Calculations on TaW7 (I4/mmm) with DFT-PBEsol yield a lowest zone-center optical phonon frequency (negative if imaginary) of 130.0 cm^-1.
Calculations on SrZn5P4 (#164) with DFT-PBEsol yield an atomic volume of 18.0 A^3/atom.